DFT results

ordered Zr₀.₅Ti₀.₅V₅ in C2/m, #12 / r²SCAN / ΔH_f: 0.11 eV/atom
AlRhPdZn in F-43m / WC / density of states within about 0.2 eV of the Fermi energy: 0.434 states/eV per atom / average electron speed at the Fermi level: 5.447 10⁵ m/s
K₂TaSCl₅ in I4mm, #107, lattice fixed to that of Rb₂TaSCl₅ / PBEsol (remark: without LO-TO splitting) / top zone-centre optical mode: 462 cm^-1
Zr2AuGa in P4/mmm / r²SCAN / phonon resistivity ρ_ph perpendicular to c at T = 300 K: 28.13 uOhm cm / c-axis electron-phonon resistivity at 300 K: 59.71 uOhm cm / EPC constant λ: 0.722 / conduction-electron mean free path at 300 K: 4.067 nm